Task: estimate the r²SCAN result for Al₄Au₂Sr [Pnma].
Answer: Fermi-level density of states 0.28 per eV per atom

Q: What does r²SCAN give for La5Ni2Si [I4/mcm]?
A: The bare conduction-electron plasma energy E_p is 2.39 eV, the lowest bare plasma energy over all polarisations is 1.60 eV, the lowest plasmon frequency is 11.94 eV, the Q_LSP (−ε′/ε″) at 633 nm is 0.15, the absorptance averaged over the solar spectrum in the opaque limit is 38 % and the VLT (10 nm film) is 21 %.

Q: What does r2SCAN+rVV10 shifted to the HSE06 gap give for AuYS₂ [R3̄m]?
A: The refractive index in the long-wavelength limit is 2.35, the electronic contribution to the dielectric constant is 5.53, the real part of the complex refractive index at 589 nm is 2.48, the optical anisotropy Δn in the long-wavelength limit is 0.306, the double refraction for 589 nm light is 0.345 and the V_d is 13.

Q: What does r²SCAN give for AgCrUS4 [Imma]?
A: The saturation magnetisation μ_0M_s is 0.38 T and the spin polarisation P(E_F) is 100 %.

Task: estimate the r2SCAN+rVV10 result for PuZn₂Cs₂Te₄ [C2/m].
Answer: Pu atomic magnetic moment μ(Pu) 5.35 μ_B

Q: What does r2SCAN+U give for MnIn2CrO6 [P1]?
A: The first-order pressure coefficient of the electronic gap is -5.4 meV/GPa, the calculated volume deformation potential of the band gap a_V is 0.94 eV, the calculated volume deformation potential of the minimum direct band gap is -0.20 eV, the d(log moment)/d(log volume) is 0.31 and the bulk modulus is 174 GPa.

Q: What does r²SCAN give for La2CP [P1]?
A: The ΔH_f is -1.05 eV per atom.

Task: estimate the r2SCAN+U+rVV10 shifted to the HSE06 gap result for C₂H₆MnO₆ [P2₁/c].
Answer: E_onset (direct absorption, α = 1/μm) 5.12 eV, calculated onset energy in excess of the band gap E_g 0.06 eV, E_onset (direct absorption, α = 10/μm) 6.86 eV, absorption coefficient at 589 nm from direct transitions 0.00 per μm and theoretical maximum power conversion efficiency of a 0.5 μm thick solar cell from direct absorption 0.0 %

Q: What does r²SCAN give for AlZnGd₃S₇ [P6₃]?
A: The bulk elastic modulus is 57 GPa.

Task: estimate the r2SCAN+rVV10 result for La₈AsSe₄S₃ [R3̄m].
Answer: elastic stiffness constant C11 131 GPa, elastic stiffness constant C12 42.3 GPa, elastic stiffness constant C13 61.7 GPa, elastic stiffness constant C33 110 GPa, elastic stiffness constant C44 63.9 GPa and elastic stiffness constant C14 -28.3 GPa

Task: estimate the r2SCAN+rVV10 result for the 99Ru Mössbauer effect in ZnRuSb₆ [C2/m].
Answer: Ru isomer shift relative to Ru metal -0.47 mm/s, quadrupole coupling eQV_zz at the Ru site 0.18 mm/s, electric field gradient V_zz at Ru 2.28 ×10²¹ V/m² and Ru quadrupolar asymmetry parameter η_Q 0.39

Task: estimate the r²SCAN result for GdYb(PO4)2 [I-4m2].
Answer: electron density-of-states effective mass 32 m0, effective conduction band density of states (300 K) 4.6e+21 per cm³, energy separation to the next conduction band of the same spin 0.00 eV, effective mass (holes) 5.4 m0, valence-band density-of-states effective mass 7.6 m0 and effective DOS N_v (T = 300 K) 5.3e+20 per cm³

Task: estimate the r²SCAN result for Sc2SnAs [Cmcm].
Answer: plasma frequency 2.87 eV, root-mean-square Fermi velocity 4.29 ×10⁵ m/s, interconnect figure of merit ρλ 27.6 ×10⁻¹⁶ Ω m², plasma frequency along the direction where it is lowest 2.31 eV, maximum plasma energy ħω_p 3.67 eV and ρλ product along the best axis 16.8 ×10⁻¹⁶ Ω m²

Q: What does r²SCAN give for GaIrFeHf [F4̄3m]?
A: The shear modulus G is 99.7 GPa, the modulus of elasticity is 254 GPa, the Poisson's ratio ν is 0.28, the crystallographic density D_x is 14.1 g/cc, the bulk modulus is 189 GPa and the universal elastic anisotropy index is 0.11.

Task: estimate the r²SCAN result for TlAuNa₄ [Fmmm].
Answer: elastic stiffness constant C44 2.5 GPa, elastic stiffness constant C55 2.8 GPa and elastic stiffness constant C66 11.2 GPa

Task: estimate the r2SCAN+rVV10 shifted to the HSE06 gap result for GaNaK₂Sb₂ [Ibam].
Answer: calculated onset energy in excess of the band gap E_g 0.50 eV, E_onset (direct absorption, α = 10/μm) 2.02 eV, absorption coefficient at 589 nm from direct transitions 16 per μm and theoretical maximum power conversion efficiency of a 0.5 μm thick solar cell from direct absorption 20.1 %

Q: What does r²SCAN give for SrCo3Ga2 [P6/mmm]?
A: The ε″ (interband, 3 eV) is 10 and the ε″ (interband, 5 eV) is 6.4.

Task: estimate the r²SCAN result for AlSmSrO₄ [I4mm].
Answer: electric field gradient V_zz at Sr -3.84 ×10²¹ V/m², Sr quadrupolar asymmetry parameter η_Q 0.00, magnitude of e²qQ/h at the Sr site 28.3 MHz, position of the highest-frequency peak in the strontium NQR spectrum 4.72 MHz, electric field gradient V_zz at Al 1.65 ×10²¹ V/m² and Al quadrupolar asymmetry parameter η_Q 0.00

Task: estimate the r²SCAN result for CuZn5 [Pmma].
Answer: electric field gradient V_zz at Cu -1.39 ×10²¹ V/m², Cu quadrupolar asymmetry parameter η_Q 0.00, magnitude of e²qQ/h at the Cu site 7.41 MHz and position of the highest-frequency peak in the copper NQR spectrum 3.71 MHz

Q: What does r²SCAN give for Sn₃PdY₂ [Cm]?
A: The elastic stiffness constant C44 is 32.1 GPa, the elastic stiffness constant C55 is 31.6 GPa, the elastic stiffness constant C66 is 31.2 GPa, the elastic stiffness constant C15 is -7.4 GPa, the elastic stiffness constant C25 is 10.0 GPa and the elastic stiffness constant C35 is -5.4 GPa.

Q: What does HSE give for strontium nitride fluoride (Sr₂NF) [R3m]?
A: The calculated minimum direct band gap is 2.57 eV and the calculated band gap including spin-orbit coupling is 2.44 eV.

Q: What does r²SCAN give for Al₂PdIr [P4/mmm]?
A: The absorption cross section per unit volume of a small sphere in water from 400 to 700 nm is 20 μm²/μm³ and the absorption cross section per unit volume of a small sphere in water from 700 to 1350 nm is 8.8 μm²/μm³.

Task: estimate the r²SCAN result for Nb₂Ta₃ [I4/mmm].
Answer: shear modulus G 52.3 GPa, modulus of elasticity 144 GPa, Poisson's ratio ν 0.38, crystallographic density D_x 13.4 g/cc, bulk modulus 192 GPa and universal elastic anisotropy index 0.02

Q: What does r²SCAN give for AmAcN₂ [R3̄m]?
A: The absolute local spin moment on Am including SOC is 5.34 μ_B, the absolute local spin moment on N including SOC is 0.23 μ_B and the total spin moment (SOC included) is 5.77 μB per formula unit.

Q: What does r²SCAN give for Pt₄Pd₅Mg₄ [I4/m]?
A: The density of states at the Fermi level with spin-orbit coupling is 0.53 per eV per atom.

Q: What does r²SCAN give for CaAgGe2 [Pnma]?
A: The mean atoms-in-molecules (AIM) basin volume for Ca is 14.6 Å3, the mean atoms-in-molecules (AIM) basin volume for Ag is 22.0 Å3 and the mean atoms-in-molecules (AIM) basin volume for Ge is 24.4 Å3.

Q: What does r²SCAN give for Pd₂La₂Ca [P4/mbm]?
A: The bare conduction-electron plasma energy E_p is 3.11 eV, the lowest plasmon frequency is 10.11 eV, the Q_LSP (−ε′/ε″) at 633 nm is 0.17, the absorptance averaged over the solar spectrum in the opaque limit is 43 %, the VLT (10 nm film) is 32 % and the hyperbolic spectral bandwidth Δ(ħω) is 0.00 eV.

Q: What does r2SCAN+U shifted to the HSE06 gap give for Ba3CoScO6 [R-3c]?
A: The refractive index in the long-wavelength limit is 2.06, the electronic contribution to the dielectric constant is 4.24, the real part of the complex refractive index at 589 nm is 2.11, the optical anisotropy Δn in the long-wavelength limit is 0.090, the double refraction for 589 nm light is 0.104 and the V_d is 29.

Task: estimate the r²SCAN result for Ni₂ScYSb₂ [Pm].
Answer: 5s orbital population per Sb atom (occupied states) 1.5, band center ε_5s − E_VBM of occupied Sb states -10.08 eV, 5p orbital population per Sb atom (occupied states) 3.8 and band center ε_5p − E_VBM of occupied Sb states -3.43 eV

Task: estimate the r2SCAN+rVV10 shifted to the HSE06 gap result for CeAgCsBr₆ [P3̄1c].
Answer: calculated onset energy in excess of the band gap E_g 0.11 eV, E_onset (direct absorption, α = 10/μm) 2.07 eV, absorption coefficient at 589 nm from direct transitions 21 per μm and theoretical maximum power conversion efficiency of a 0.5 μm thick solar cell from direct absorption 15.0 %

Task: estimate the r2SCAN+U result for IrMnZnO₆ [P3̄1c].
Answer: VB1–VB2 splitting in the spin channel of the VBM 0.00 eV

Q: What does r²SCAN give for In₂Mg₂CaBa [P3̄m1]?
A: The ε″ (interband, 3 eV) is 11 and the ε″ (interband, 5 eV) is 3.8.